{"formula": "In4AuAg", "sg": "P-3m1", "case": "m/n superlattice, m = 2, n = 2", "xc": "SOGGA", "density of electronic states g(E) within roughly 0.4 eV on either side of the Fermi level [states/eV per atom]": 0.355}